Computed values

[PBEsol ΔSCF on r2SCAN+rVV10 geometries] amorphous SiO2 surface with Si-CH3 species at an areal density of 4.1 nm⁻², C atom (in C5H2F6O2; bonded to H and 2 C) of reacted hexafluoroacetylacetone (enol) (turned into C6H5F6O2 (with CH3 from the slab, on Si)), coverage 0.69 per nm² (remark: its lab check passed, but had no case like this; one small patch, and a learned potential made the glass; other products may be lower): C 1s XPS peak position on a binding-energy scale zeroed at the adsorbate-free surface's vacuum level and calibrated with one measured line = 289.88 eV